Calculated properties

DFT-PBE run on MgCdO₂ (P4/mmm), (110) surface plane, thickness t = 11.5 Å finished: conduction band minimum below the vacuum level = 3.82 eV
DFT-PBEsol run on TaNbRu₂ (P4/mmm), (110) surface plane, thickness t = 10.7 Å (remark: doubtful) finished: electronic density of states near the Fermi level (within about 0.2 eV) = 0.951 states/eV per atom